DFT results

When the recoil ejection of H2O from the surface of HF-dosed clean amorphous InGaZnO4, 7.7 HF/nm² (outward momentum normal to the surface imparted to the entire H2O moiety, attached via 1 O–Zn bond with its O lying 0.65 Å beneath the topmost atom, 1.16 nm² simulation cell, 0 K) is calculated with r2SCAN meta-GGA (remark: not checked against measurements; a learned potential made the glass), the frozen-fragment dissociation energy for loss of neutral H2O is 1.69 eV.
When the recoil ejection of HF from the surface of germanium (100) (clean p(2×2) asymmetric-dimer starting surface, HF uptake 6.3 nm⁻²) (1.28 nm² cell at 0 K, HF (no covalent bonds to the surface, F highest) kicked as a whole along the outward normal) is calculated with HSE06 on r²SCAN geometries (remark: the same calculation in r2SCAN missed its lab check on differences between elements' cohesive energies), the frozen-fragment dissociation energy for loss of neutral HF is 1.07 eV.
We ran r²SCAN+rVV10 on r²SCAN geometries on the recoil ejection of Br from the surface of clean Si(100)-p(2×2) buckled-dimer surface after addition of 5.1 Br atoms per nm² (momentum imparted along the outward normal to the topmost atom, Br, held to the surface by 1 Br-Si bond, 1.18 nm² surface cell at 0 K) (remark: the same calculation in r2SCAN missed its lab check on differences between elements' cohesive energies) and found that its ΔE for removal of neutral Br to infinity (all atoms frozen) is 3.70 eV.
When the recoil ejection of Cu from the surface of Cl-modified Cu(110) (11.2 Cl nm⁻² added to the bare surface) (θ = 0° kick along the outward normal to Cu, anchored by 3 Cu-Cu and 3 Cu-Cl bonds, 0.84 Å below the highest atom, 0.72 nm² cell, 0 K) is calculated with r2SCAN meta-GGA (remark: this method missed its lab check on differences between elements' cohesive energies), the ΔE for removal of neutral Cu to infinity (all atoms frozen) is 5.15 eV.
When the recoil ejection of Cl from the surface of Cl-modified Al(110) (1.1 Cl nm⁻² added to the bare surface) (momentum imparted along the outward normal to the topmost atom, Cl, held to the surface by 1 Cl-Al bond, 0.90 nm² surface cell at 0 K) is calculated with PBEsol on r²SCAN geometries (remark: the same calculation in r2SCAN missed its lab check on differences between elements' cohesive energies), the ΔE for removal of neutral Cl to infinity (all atoms frozen) is 3.97 eV.
When the recoil ejection of W from the surface of W(110), with half a layer of O in threefold hollows (2×1) (kick along the outward normal to the W atom, which has 10 W-W and 1 W-O bonds to the surface and lies 1.20 Å below the highest atom, 1.13 nm² cell at 0 K) is calculated with PBEsol on r²SCAN geometries (remark: the same calculation in r2SCAN missed its lab check on differences between elements' cohesive energies; the free atom's calculated spin isn't the real one's), the ΔE for removal of neutral W to infinity (all atoms frozen) is 11.32 eV.
When the recoil ejection of S from the surface of reconstructed m-HfO2(001) (initially bare) with 2.8 O→S substitutions per nm² (S knocked outward at 0° to the surface normal, no atom higher, 2 S-Hf bonds to the substrate, 1.06 nm² supercell at 0 K) is calculated with PBEsol on r²SCAN geometries (remark: not checked against measurements), the ΔE for removal of neutral S to infinity (all atoms frozen) is 7.96 eV.
We ran PBEsol on r²SCAN geometries on the recoil ejection of Ga from the surface of reconstructed, unterminated β-Ga2O3(010) slab (outward normal impulse on the gallium atom, bound to the surface via 4 oxygen neighbors and recessed 0.29 Å from the highest atom, 1.37 nm² simulation cell at 0 K) (remark: not checked against measurements) and found that its ΔE for removal of neutral Ga to infinity (all atoms frozen) is 11.76 eV.
When the recoil ejection of N from the surface of single free-standing layer of hexagonal BN (N knocked outward at 0° to the surface normal, no atom higher, 3 N-B bonds to the substrate, 4.06 nm² supercell at 0 K) is calculated with r²SCAN+rVV10 on r²SCAN geometries (remark: not checked against measurements), the ΔE for removal of neutral N to infinity (all atoms frozen) is 13.24 eV.
When the recoil ejection of ZnF from the surface of fluorinated wurtzite ZnO(0001), with 5.6 bridging F per nm² (outward-normal kick to the whole ZnF group incl. shared ligands, 3 Zn-O, 1 Zn-F and 2 F-Zn bonds to the surface, Zn 1.10 Å below the highest atom, 1.08 nm² cell, 0 K) is calculated with r2SCAN meta-GGA (remark: not checked against measurements), the frozen-fragment dissociation energy for loss of neutral ZnF is 8.50 eV.
We ran r²SCAN+rVV10 on r²SCAN geometries on the recoil ejection of SiBr from the surface of β-Si3N4(0001) with 6.0 NH2 and 6.0 NH per nm², then modified (NH2 replaced by Br: 0.7 per nm²) (surface-normal impulse toward the vacuum on all of SiBr, linked to the slab by 3 Si–N bonds, its Si located 2.30 Å below the uppermost atom, 1.50 nm² cell at 0 K) (remark: not checked against measurements) and found that its frozen-fragment dissociation energy for loss of neutral SiBr is 13.04 eV.
When the recoil ejection of Cl from the surface of initially bare α-Al2O3(0001), then modified (added HCl: 0.7 per nm²) (momentum imparted along the outward normal to the topmost atom, Cl, held to the surface by 1 Cl-Al bond, 1.37 nm² surface cell at 0 K) is calculated with HSE06 on r²SCAN geometries (remark: not checked against measurements), the ΔE for removal of neutral Cl to infinity (all atoms frozen) is 5.52 eV.
We ran RPBE on r²SCAN geometries on the recoil ejection of S from the surface of S-modified Mo(100) (10.1 S nm⁻² added to the bare surface) (S knocked outward at 0° to the surface normal, no atom higher, 4 S-Mo bonds to the substrate, 0.79 nm² supercell at 0 K) (remark: the same calculation in r2SCAN missed its lab check on differences between elements' cohesive energies) and found that its ΔE for removal of neutral S to infinity (all atoms frozen) is 4.89 eV.
When the recoil ejection of MoF from the surface of F-doped ML MoS2, 2.9 nm⁻² of F on S sites (outward-normal kick to the whole MoF group incl. shared ligands, 3 Mo-S, 2 Mo-F and 1 F-Mo bonds to the surface, Mo 1.51 Å below the highest atom, 1.40 nm² cell, 0 K) is calculated with r2SCAN meta-GGA (remark: not checked against measurements), the frozen-fragment dissociation energy for loss of neutral MoF is 8.27 eV.
When the recoil ejection of Ru from the surface of O-modified Ru(0001) (4.0 O nm⁻² added to the bare surface) (θ = 0° kick along the outward normal to Ru, anchored by 9 Ru-Ru and 1 Ru-O bonds, 1.13 Å below the highest atom, 0.76 nm² cell, 0 K) is calculated with r²SCAN+rVV10 on r²SCAN geometries (remark: the same calculation in r2SCAN missed its lab check on differences between elements' cohesive energies), the ΔE for removal of neutral Ru to infinity (all atoms frozen) is 9.11 eV.
We ran r²SCAN+rVV10 on r²SCAN geometries on the recoil ejection of SiF2 from the surface of rearranged form of amorphous SiO2 with free OH, then modified (added HF: 5.5 per nm²) (kick along the outward normal to the group SiF2 as a whole, which has 2 Si-O bonds to the surface and whose Si lies 2.10 Å below the highest atom, 1.45 nm² cell at 0 K) (remark: not checked against measurements; a learned potential made the glass) and found that its frozen-fragment dissociation energy for loss of neutral SiF2 is 10.74 eV.
When the recoil ejection of F from the surface of initially bare MgO(100), then modified (O replaced by 2 F: 0.7 per nm²) (kick along the outward normal to the F atom, which has 2 F-Mg bonds to the surface and is outermost, 1.41 nm² cell at 0 K) is calculated with r2SCAN meta-GGA (remark: not checked against measurements), the ΔE for removal of neutral F to infinity (all atoms frozen) is 6.91 eV.
When the recoil ejection of SiO2 from the surface of 2×1-reconstructed Si0.5Ge0.5(100) with one H on each dimer atom, modified by adding O at 3.3 per nm² (outward-normal kick to the whole SiO2 group incl. shared ligands, 1 Si-Ge, 1 Si-O and 2 O-Si bonds to the surface, Si 2.69 Å below the highest atom, 1.22 nm² cell, 0 K) is calculated with HSE06 on r²SCAN geometries (remark: not checked against measurements), the frozen-fragment dissociation energy for loss of neutral SiO2 is 13.66 eV.
When the recoil ejection of F from the surface of initially bare cubic TaN(100), then modified (added F: 2.6 per nm²) (momentum imparted along the outward normal to the topmost atom, F, held to the surface by 1 F-Ta bond, 0.77 nm² surface cell at 0 K) is calculated with RPBE on r²SCAN geometries (remark: not checked against measurements), the ΔE for removal of neutral F to infinity (all atoms frozen) is 5.79 eV.
We ran PBEsol on r²SCAN geometries on the recoil ejection of N from the surface of GaN(0001) with 3/4 ML OH and 1/4 ML H2O on the Ga top layer (outward normal impulse on the nitrogen atom, bound to the surface via 4 gallium neighbors and recessed 2.95 Å from the highest atom, 1.05 nm² simulation cell at 0 K) (remark: not checked against measurements) and found that its ΔE for removal of neutral N to infinity (all atoms frozen) is 9.21 eV.